Computed values

a-In–Ga–Zn–O with cation ratio In:Ga:Zn = 2:1:1, O atom (bonded to 2 In and 1 Zn at 1.95 to 2.13 Å), defect-free quenched configuration #7 | r2SCAN meta-GGA (remark: such values missed their lab check; a learned potential made the glass) | quadrupole coupling C_Q of ¹⁷O -2.57 MHz | field-gradient asymmetry η 0.85
amorphous In-Ga-Zn oxide (In:Ga:Zn = 5:1:3), O atom (bonded to 1 In and 3 Zn; 3.74 Å from the defect) at interstitial H (charge +1; as a hydroxyl; nearest metals Zn at 2.3 Å, In at 2.6 Å, In at 2.7 Å, In at 2.8 Å and In at 2.9 Å) | r2SCAN meta-GGA (remark: such values missed their lab check; a learned potential made the glass; the sign means little, as η is near 1) | quadrupole coupling C_Q of ¹⁷O -2.09 MHz | field-gradient asymmetry η 0.97
a-In-Zn-O (cation ratio In:Zn = 1:2), O atom (of a hydroxyl; neighbours In at 2.24 Å (which has 6 O), In at 2.26 Å (6 O), In at 2.28 Å (3 O); H at 1.005 Å; 1.0 Å from the defect) at interstitial H (charge -1; as a hydroxyl; nearest metals In at 2.6 Å, Zn at 2.7 Å, In at 2.8 Å, Zn at 2.8 Å and Zn at 2.9 Å) | r2SCAN meta-GGA (remark: such values missed their lab check; a learned potential made the glass; metals trap two of the electrons, and in HSE06 such forms are almost never as stable as charge +1; includes a lasting rearrangement of the glass) | quadrupole coupling C_Q of ¹⁷O -4.07 MHz | field-gradient asymmetry η 0.27
amorphous InGaZnO4 of low density (5.24 g/cm³), O atom (bonded to 1 In and 3 Zn; 3.16 Å from the defect) at an O vacancy holding one H (charge +1; as H on metal; the missing O was bonded to 1 In and 2 Zn; nearest metals In at 1.9 Å, Zn at 2.2 Å, Zn at 2.3 Å, Zn at 3.3 Å and In at 4.1 Å) | HSE06 on r²SCAN geometries (remark: such values missed their lab check; a learned potential made the glass; includes a lasting rearrangement of the glass) | quadrupole coupling C_Q of ¹⁷O 2.31 MHz